V_{Se} (q = 0) (site 7 of 8) in Sn4PtS2Se8 [P3m1, trigonal] (45-atom supercell, elemental reference states) was studied in HSE06 (remark: doubtful: it includes the strain energy of another functional's geometry), where its E_form equals 1.21 eV.